At the RPBE on r²SCAN+rVV10 geometries level, a short-circuited W(110)/Hf<sub>0.5</sub>Zr<sub>0.5</sub>O<sub>2</sub>(001)/W(110) capacitor with a polar Pca2_1 film (8 cation planes thick, ordered alloy, bcc W strained to fit the film, abrupt single-domain model, polarization counted from cubic fluorite) (remark: the same calculation in r2SCAN+rVV10 missed its lab check; includes any change in the interface's bonding) shows a change in the interfacial barrier E<sub>C</sub> − E<sub>F</sub> on ferroelectric switching (P away from minus toward the electrode) of -0.45 eV.
According to LDA on r²SCAN+rVV10 geometries, a P4mm PbTiO<sub>3</sub>(001) slab between two RuO<sub>2</sub>-terminated SrRuO<sub>3</sub>(001) electrodes held at the same potential (17 cation planes thick, ending in PbO, cubic perovskite SrRuO3 strained to fit the film, abrupt single-domain model, with Ca in place of all the outermost cations at its top interface, at the bottom electrode) (remark: the same calculation in r2SCAN+rVV10 missed its lab check; sensitive to spin; a band edge is near the Fermi level in r2SCAN+rVV10, so carriers may spill into the film; includes any change in the interface's bonding) has a change in the interfacial barrier E<sub>C</sub> − E<sub>F</sub> on ferroelectric switching (P away from minus toward the electrode) of 1.05 eV.
At the TASK on r²SCAN+rVV10 geometries level, a wurtzite Al<sub>0.67</sub>Sc<sub>0.33</sub>N(0001) thin-film capacitor with its top and bottom Mo(110) electrodes shorted together (8 cation planes thick, ordered alloy with zigzag chains of the rarer cation, bcc Mo strained to fit the film, abrupt single-domain model, with 1/3 N removed for each outermost cation at its top interface, at the top electrode) (remark: the same calculation in r2SCAN+rVV10 missed its lab check; includes any change in the interface's bonding) shows a change in the interfacial barrier E<sub>C</sub> − E<sub>F</sub> on ferroelectric switching (P away from minus toward the electrode) of -0.22 eV.
According to r²SCAN+rVV10, a short-circuited Mo(110)/Hf<sub>0.5</sub>Zr<sub>0.5</sub>O<sub>2</sub>(001)/Mo(110) capacitor with a polar Pca2_1 film (8 cation planes thick, ordered alloy, bcc Mo strained to fit the film, abrupt single-domain model, polarization counted from cubic fluorite, with Al in place of all the outermost cations and 1/2 O removed for each outermost cation at its top interface, at the bottom electrode) (remark: this method missed its lab check; includes any change in the interface's bonding) has a change in the interfacial barrier E<sub>C</sub> − E<sub>F</sub> on ferroelectric switching (P away from minus toward the electrode) of -0.03 eV and an effective charge-screening length l<sub>eff</sub> of -0.003 Å.
At the RPBE on r²SCAN+rVV10 geometries level, a wurtzite ZnO(0001) thin-film capacitor with its top and bottom Ta(110) electrodes shorted together (8 cation planes thick, bcc Ta strained to fit the film, single domain) (remark: the same calculation in r2SCAN+rVV10 missed its lab check; an electrode reconstructed; an interface reacted; a band edge is near the Fermi level in r2SCAN+rVV10, so carriers may spill into the film; includes any change in the interface's bonding) shows a change in the interfacial barrier E<sub>C</sub> − E<sub>F</sub> on ferroelectric switching (P away from minus toward the electrode) of -0.56 eV.
At the LDA on r²SCAN+rVV10 geometries level, a shorted capacitor of polar (Pca21) Hf0.5Zr0.5O2 (001) between Ti-ended TiN(111) electrodes (8 cation planes thick, ordered alloy, rock-salt TiN strained to fit the film, abrupt single-domain model, polarization counted from cubic fluorite, with Ta in place of all the outermost cations and 1/2 O added for each outermost cation at its top interface, at the bottom electrode) (remark: the same calculation in r2SCAN+rVV10 missed its lab check; includes any change in the interface's bonding) shows a change in the interfacial barrier E<sub>C</sub> − E<sub>F</sub> on ferroelectric switching (P away from minus toward the electrode) of 0.46 eV.
According to r²SCAN+rVV10, a metal-ferroelectric-metal stack of (001)-oriented Pca2_1 Hf<sub>0.5</sub>Zr<sub>0.5</sub>O<sub>2</sub> and Si-terminated CoSi<sub>2</sub>(001) at zero bias (8 cation planes thick, ordered alloy, fluorite-type CoSi2 strained to fit the film, abrupt single-domain model, polarization counted from cubic fluorite, with 1/2 F added for each outermost cation at its top interface, at the bottom electrode) (remark: this method missed its lab check; the electrode is strained by up to 5.1%; an electrode reconstructed; includes any change in the interface's bonding) has a change in the interfacial barrier E<sub>C</sub> − E<sub>F</sub> on ferroelectric switching (P away from minus toward the electrode) of -0.03 eV and an effective charge-screening length l<sub>eff</sub> of -0.002 Å.
According to r²SCAN+rVV10, a ferroelectric o-phase (Pca21) Hf<sub>0.5</sub>Zr<sub>0.5</sub>O<sub>2</sub> (001) layer between two grounded Ta-terminated TaN (111) contacts (8 cation planes thick, ordered alloy, rock-salt TaN strained to fit the film, abrupt single-domain model, polarization counted from cubic fluorite, with 1/2 N added for each outermost cation at its top interface, at the top electrode) (remark: this method missed its lab check; an electrode reconstructed; includes any change in the interface's bonding) has a change in the interfacial barrier E<sub>C</sub> − E<sub>F</sub> on ferroelectric switching (P away from minus toward the electrode) of 0.06 eV and an effective charge-screening length l<sub>eff</sub> of 0.005 Å.
According to TASK on r²SCAN+rVV10 geometries, a short-circuited Mo(110)/HfO<sub>2</sub>(001)/Mo(110) capacitor with a polar Pca2_1 film (8 cation planes thick, bcc Mo strained to fit the film, abrupt single-domain model, polarization counted from cubic fluorite, with 1/2 O removed for each outermost cation at its top interface, at the top electrode) (remark: the same calculation in r2SCAN+rVV10 missed its lab check; includes any change in the interface's bonding) has a change in the interfacial barrier E<sub>C</sub> − E<sub>F</sub> on ferroelectric switching (P away from minus toward the electrode) of 0.83 eV.
According to PBEsol on r²SCAN+rVV10 geometries, a short-circuited Ru(0001)/Hf<sub>0.5</sub>Zr<sub>0.5</sub>O<sub>2</sub>(111)/Ru(0001) capacitor with a polar Pca2_1 film (6 cation planes thick, ordered alloy, hcp Ru strained to fit the film, abrupt single-domain model, polarization counted from cubic fluorite, with Mg in place of all the outermost cations and 1 O removed for each outermost cation at its top interface, at the bottom electrode) (remark: the same calculation in r2SCAN+rVV10 missed its lab check; includes any change in the interface's bonding) has a change in the interfacial barrier E<sub>C</sub> − E<sub>F</sub> on ferroelectric switching (P away from minus toward the electrode) of -0.23 eV.
According to PBEsol on r²SCAN+rVV10 geometries, a shorted capacitor of polar (Pca21) Hf0.5Zr0.5O2 (001) on Ti-ended TiN(111) and under Au(111) (8 cation planes thick, ordered alloy, rock-salt TiN and fcc Au strained to fit the film, abrupt single-domain model, polarization counted from cubic fluorite, at the top electrode) (remark: the same calculation in r2SCAN+rVV10 missed its lab check; an electrode reconstructed; includes any change in the interface's bonding) has a change in the interfacial barrier E<sub>C</sub> − E<sub>F</sub> on ferroelectric switching (P away from minus toward the electrode) of -1.00 eV.
According to spin-polarized r²SCAN+rVV10 on geometries relaxed without spin, a ferroelectric o-phase (Pca21) HfO<sub>2</sub> (001) layer between two grounded V-terminated VN (111) contacts (8 cation planes thick, rock-salt VN strained to fit the film, abrupt single-domain model, polarization counted from cubic fluorite) (remark: the same calculation in r2SCAN+rVV10 missed its lab check; includes any change in the interface's bonding) has a change in the interfacial barrier E<sub>C</sub> − E<sub>F</sub> on ferroelectric switching (P away from minus toward the electrode) of -0.52 eV.
According to RPBE on r²SCAN+rVV10 geometries, a short-circuited metal-ferroelectric-metal capacitor with (001)-oriented Pca21 ZrO<sub>2</sub> and WSi<sub>2</sub>(110) electrodes (8 cation planes thick, tetragonal WSi2 strained to fit the film, abrupt single-domain model, polarization counted from cubic fluorite) (remark: the same calculation in r2SCAN+rVV10 missed its lab check; the electrode is strained by up to 7.2%; includes any change in the interface's bonding) has a change in the interfacial barrier E<sub>C</sub> − E<sub>F</sub> on ferroelectric switching (P away from minus toward the electrode) of -1.03 eV.
At the TASK on r²SCAN+rVV10 geometries level, a shorted capacitor of wurtzite Al0.86B0.14N (0001) between Mo-ended MoN(0001) electrodes (8 cation planes thick, ordered alloy with zigzag chains of the rarer cation, NiAs-type MoN strained to fit the film, single domain) (remark: the same calculation in r2SCAN+rVV10 missed its lab check; the electrode is strained by up to 6.4%; an interface reacted; includes any change in the interface's bonding) shows a change in the interfacial barrier E<sub>C</sub> − E<sub>F</sub> on ferroelectric switching (P away from minus toward the electrode) of -0.19 eV.
At the LDA on r²SCAN+rVV10 geometries level, a shorted capacitor of polar (Pca21) HfO2 (001) between W(110) electrodes (8 cation planes thick, bcc W strained to fit the film, abrupt single-domain model, polarization counted from cubic fluorite, with 1/2 O removed for each outermost cation at its top interface, at the bottom electrode) (remark: the same calculation in r2SCAN+rVV10 missed its lab check; includes any change in the interface's bonding) shows a change in the interfacial barrier E<sub>C</sub> − E<sub>F</sub> on ferroelectric switching (P away from minus toward the electrode) of -0.60 eV.
At the LDA on r²SCAN+rVV10 geometries level, a short-circuited NbN(111)/Al<sub>0.86</sub>B<sub>0.14</sub>N(0001)/NbN(111) capacitor with a wurtzite film and N-terminated electrodes (8 cation planes thick, ordered alloy with zigzag chains of the rarer cation, rock-salt NbN strained to fit the film, single domain) (remark: the same calculation in r2SCAN+rVV10 missed its lab check; an electrode reconstructed; an interface reacted; includes any change in the interface's bonding) shows a change in the interfacial barrier E<sub>C</sub> − E<sub>F</sub> on ferroelectric switching (P away from minus toward the electrode) of 0.95 eV.
At the LDA on r²SCAN+rVV10 geometries level, a short-circuited W(110)/ZrO<sub>2</sub>(001)/W(110) capacitor with a polar Pca2_1 film (8 cation planes thick, bcc W strained to fit the film, abrupt single-domain model, polarization counted from cubic fluorite, with 1/2 O added and 1/2 H added for each outermost cation at its top interface, at the bottom electrode) (remark: the same calculation in r2SCAN+rVV10 missed its lab check; includes any change in the interface's bonding) shows a change in the interfacial barrier E<sub>C</sub> − E<sub>F</sub> on ferroelectric switching (P away from minus toward the electrode) of -0.30 eV.
At the r²SCAN+rVV10 level, a ferroelectric o-phase (Pca21) ZrO<sub>2</sub> (001) layer between two grounded Ti-terminated TiN (111) contacts (8 cation planes thick, rock-salt TiN strained to fit the film, abrupt single-domain model, polarization counted from cubic fluorite, with 1 O removed for each outermost cation at its top interface, at the top electrode) (remark: this method missed its lab check; a band edge is near the Fermi level in r2SCAN+rVV10, so carriers may spill into the film; electrons in the film probably pin an interface's barrier; includes any change in the interface's bonding) shows a change in the interfacial barrier E<sub>C</sub> − E<sub>F</sub> on ferroelectric switching (P away from minus toward the electrode) of 0.99 eV.
At the TASK on r²SCAN+rVV10 geometries level, a short-circuited Ir(001)/PbZr<sub>0.5</sub>Ti<sub>0.5</sub>O<sub>3</sub>(001)/Ir(001) capacitor with a tetragonal P4mm film (16 cation planes thick, ending in (Zr,Ti)O2 below and PbO above, ordered alloy, fcc Ir strained to fit the film, abrupt single-domain model, at the bottom electrode) (remark: the same calculation in r2SCAN+rVV10 missed its lab check; a band edge is near the Fermi level in r2SCAN+rVV10, so carriers may spill into the film; includes any change in the interface's bonding) shows a change in the interfacial barrier E<sub>C</sub> − E<sub>F</sub> on ferroelectric switching (P away from minus toward the electrode) of 1.11 eV.
According to TASK on r²SCAN+rVV10 geometries, a ferroelectric o-phase (Pca21) HfO<sub>2</sub> (001) layer between two grounded Ti-terminated TiN (111) contacts (8 cation planes thick, rock-salt TiN strained to fit the film, abrupt single-domain model, polarization counted from cubic fluorite, with 1/2 O added for each outermost cation at its top interface, at the bottom electrode) (remark: the same calculation in r2SCAN+rVV10 missed its lab check; includes any change in the interface's bonding) has a change in the interfacial barrier E<sub>C</sub> − E<sub>F</sub> on ferroelectric switching (P away from minus toward the electrode) of -0.25 eV.
According to r²SCAN+rVV10, a shorted capacitor of polar (Pca21) Hf0.5Zr0.5O2 (111) between Ir(111) electrodes (6 cation planes thick, ordered alloy, fcc Ir strained to fit the film, abrupt single-domain model, polarization counted from cubic fluorite, with 1/2 O removed for each outermost cation at its top interface, at the bottom electrode) (remark: this method missed its lab check; includes any change in the interface's bonding) has a change in the interfacial barrier E<sub>C</sub> − E<sub>F</sub> on ferroelectric switching (P away from minus toward the electrode) of -0.20 eV and an effective charge-screening length l<sub>eff</sub> of -0.027 Å.
According to LDA on r²SCAN+rVV10 geometries, a short-circuited TiN(111)/Al<sub>0.67</sub>Sc<sub>0.33</sub>N(0001)/TiN(111) capacitor with a wurtzite film and Ti-terminated electrodes (8 cation planes thick, ordered alloy with zigzag chains of the rarer cation, rock-salt TiN strained to fit the film, abrupt single-domain model, with Hf in place of all the outermost cations at its top interface, at the top electrode) (remark: the same calculation in r2SCAN+rVV10 missed its lab check; the electrode is strained by up to 5.6%; includes any change in the interface's bonding) has a change in the interfacial barrier E<sub>C</sub> − E<sub>F</sub> on ferroelectric switching (P away from minus toward the electrode) of -0.13 eV.
According to RPBE on r²SCAN+rVV10 geometries, a wurtzite Al<sub>0.67</sub>Sc<sub>0.33</sub>N(0001) thin-film capacitor with its top and bottom Pt(111) electrodes shorted together (8 cation planes thick, ordered alloy with zigzag chains of the rarer cation, fcc Pt strained to fit the film, single domain, with 1/3 O added for each outermost cation at its top interface, at the bottom electrode) (remark: the same calculation in r2SCAN+rVV10 missed its lab check; an interface reacted; includes any change in the interface's bonding) has a change in the interfacial barrier E<sub>C</sub> − E<sub>F</sub> on ferroelectric switching (P away from minus toward the electrode) of -0.55 eV.
According to TASK on r²SCAN+rVV10 geometries, a slab of Pca2_1 Hf<sub>0.5</sub>Zr<sub>0.5</sub>O<sub>2</sub>(111) in contact on both sides with the (111) surface of short-circuited platinum electrodes (6 cation planes thick, ordered alloy, fcc Pt strained to fit the film, abrupt single-domain model, polarization counted from cubic fluorite, with Al in place of all the outermost cations and 1/2 O removed for each outermost cation at its top interface, at the bottom electrode) (remark: the same calculation in r2SCAN+rVV10 missed its lab check; an electrode reconstructed; includes any change in the interface's bonding) has a change in the interfacial barrier E<sub>C</sub> − E<sub>F</sub> on ferroelectric switching (P away from minus toward the electrode) of 0.14 eV.
According to spin-polarized r²SCAN+rVV10 on geometries relaxed without spin, a metal–ferroelectric–metal stack (P4mm PbZr<sub>0.5</sub>Ti<sub>0.5</sub>O<sub>3</sub> (001) film, IrO<sub>2</sub> (101) electrodes with O termination, short-circuited) (11 cation planes thick, ending in PbO, ordered alloy, rutile IrO2 strained to fit the film, single domain) (remark: the same calculation in r2SCAN+rVV10 missed its lab check; the electrode is strained by up to 5.9%; an interface reacted; includes any change in the interface's bonding) has a change in the interfacial barrier E<sub>C</sub> − E<sub>F</sub> on ferroelectric switching (P away from minus toward the electrode) of 0.48 eV.
At the LDA on r²SCAN+rVV10 geometries level, a shorted capacitor of wurtzite Al0.75Y0.25N (0001) between Hf-ended HfN(111) electrodes (8 cation planes thick, ordered alloy with zigzag chains of the rarer cation, rock-salt HfN strained to fit the film, abrupt single-domain model) (remark: the same calculation in r2SCAN+rVV10 missed its lab check; includes any change in the interface's bonding) shows a change in the interfacial barrier E<sub>C</sub> − E<sub>F</sub> on ferroelectric switching (P away from minus toward the electrode) of -0.48 eV.
According to RPBE on r²SCAN+rVV10 geometries, a shorted capacitor of tetragonal (P4mm) PbZr0.5Ti0.5O3 (001) between Rh(001) electrodes (17 cation planes thick, ending in PbO, ordered alloy, fcc Rh strained to fit the film, single domain) (remark: the same calculation in r2SCAN+rVV10 missed its lab check; the electrode is strained by up to 6.0%; an interface reacted; includes any change in the interface's bonding) has a change in the interfacial barrier E<sub>C</sub> − E<sub>F</sub> on ferroelectric switching (P away from minus toward the electrode) of -0.01 eV.
At the r²SCAN+rVV10 level, a metal-ferroelectric-metal stack of (001)-oriented Pca2_1 HfO<sub>2</sub> and Si-terminated WSi<sub>2</sub>(001) at zero bias (8 cation planes thick, tetragonal WSi2 strained to fit the film, abrupt single-domain model, polarization counted from cubic fluorite) (remark: this method missed its lab check; includes any change in the interface's bonding) shows a change in the interfacial barrier E<sub>C</sub> − E<sub>F</sub> on ferroelectric switching (P away from minus toward the electrode) of -0.96 eV and an effective charge-screening length l<sub>eff</sub> of -0.066 Å.
According to RPBE on r²SCAN+rVV10 geometries, a shorted capacitor of (0001)-oriented wurtzite-type GaN with (001)-oriented, IrO<sub>2</sub>-terminated SrIrO<sub>3</sub> electrodes (8 cation planes thick, cubic perovskite SrIrO3 strained to fit the film, single domain) (remark: the same calculation in r2SCAN+rVV10 missed its lab check; an electrode reconstructed; an interface reacted; sensitive to spin; includes any change in the interface's bonding) has a change in the interfacial barrier E<sub>C</sub> − E<sub>F</sub> on ferroelectric switching (P away from minus toward the electrode) of 0.17 eV.
According to r²SCAN+rVV10, a shorted capacitor of polar (Pca21) HfO2 (111) between Ru(0001) electrodes (8 cation planes thick, hcp Ru strained to fit the film, abrupt single-domain model, polarization counted from cubic fluorite) (remark: this method missed its lab check; includes any change in the interface's bonding) has a change in the interfacial barrier E<sub>C</sub> − E<sub>F</sub> on ferroelectric switching (P away from minus toward the electrode) of -0.24 eV and an effective charge-screening length l<sub>eff</sub> of -0.031 Å.
At the LDA on r²SCAN+rVV10 geometries level, a slab of Pca2_1 Hf<sub>0.5</sub>Zr<sub>0.5</sub>O<sub>2</sub>(001) in contact on both sides with the (001) surface of short-circuited niobium electrodes (8 cation planes thick, ordered alloy, bcc Nb strained to fit the film, abrupt single-domain model, polarization counted from cubic fluorite) (remark: the same calculation in r2SCAN+rVV10 missed its lab check; includes any change in the interface's bonding) shows a change in the interfacial barrier E<sub>C</sub> − E<sub>F</sub> on ferroelectric switching (P away from minus toward the electrode) of 0.26 eV.